{"formula": "zinc blende ZnS", "sg": "F-43m", "case": "Zn monovacancy", "xc": "HSE06", "remark": "further charges may be stable", "transition level above valence band (+2/0) [eV]": 0.64, "transition level below conduction band (+2/0) [eV]": 2.73, "transition level above valence band (0/-2) [eV]": 0.97, "transition level below conduction band (0/-2) [eV]": 2.40}
{"formula": "BaSr2O3", "sg": "P-3m1", "case": "O self-interstitial", "xc": "r2SCAN with HSE06 band edges", "remark": "further charges may be stable", "transition level above valence band (0/-2) [eV]": 2.66, "transition level below conduction band (0/-2) [eV]": 1.49}
{"formula": "ZnGa4As4S", "sg": "R3m", "case": "O-for-As substitution, Wyckoff position 3a (0, 0, 0.95)", "xc": "r2SCAN with HSE06 band edges", "unpaired electrons (charge +1)": 0.00, "unpaired electrons (charge 0)": 1, "unpaired electrons (charge -1)": 0.00}
{"formula": "FeCo2Al3", "sg": "P4/mmm", "case": "(100) surface, ending in 3 Al over FeCo2", "xc": "r2SCAN", "work function [eV]": 3.3}
{"formula": "tetragonal MnFeAs", "sg": "P4/nmm", "case": "neutral Fe monovacancy, Fe-rich limit", "xc": "r2SCAN", "change of net moment [μB]": -2.9}
{"formula": "InAlO3", "sg": "P63/mmc", "case": "(10-10) slab, outermost layer AlO2, subsurface In2O2", "xc": "r2SCAN", "surface energy [J/m²]": 1.2}
{"formula": "Mo2Ga2C", "sg": "P63/mmc", "case": "(0001) surface, ending in Ga over Mo", "xc": "r2SCAN", "surface energy [J/m²]": 1.9}
{"formula": "Al4SnO7", "sg": "Pmn21", "case": "Si-for-Al substitution, Wyckoff position 4b at (0.12, 0.17, 0)", "xc": "HSE06", "transition level above valence band (+1/0) [eV]": 3.88, "transition level below conduction band (+1/0) [eV]": 0.78}
{"formula": "zinc oxide", "case": "As hopping between interstitial positions, wurtzite, q=+3", "xc": "HSE06", "remark": "In r2SCAN a form with the displaced host atom further from the guest, or the host further rearranged, lies up to 0.4 eV below the lowest compact form; this method missed its lab check", "migration barrier (within the (0 0 1) plane) [eV]": 1.05}
{"formula": "Ba5In2Bi", "sg": "I4/mcm", "case": "(112) slab, outermost layer 2 Ba, subsurface Ba", "xc": "r2SCAN", "work function [eV]": 2.2}
{"formula": "BiScS3", "sg": "P21/m", "case": "Sn on Bi's site", "xc": "r2SCAN+rVV10 with HSE06 band edges", "unpaired electrons (charge +1)": 0.00, "unpaired electrons (charge 0)": 1, "unpaired electrons (charge -1)": 0.00}
{"formula": "monoclinic molybdenum ditelluride", "case": "neutral Te monovacancy, 2e site (0.56, 0.25, 0.4), under Te-rich conditions", "xc": "r2SCAN+rVV10", "unrelaxed formation energy [eV]": 2.31, "change of net moment [μB]": 0.0}